Calculated properties

We ran HSE06 hybrid DFT on Ba₂SiAs₄ [I4̄2d] and found that its calculated min. direct gap is 1.30 eV.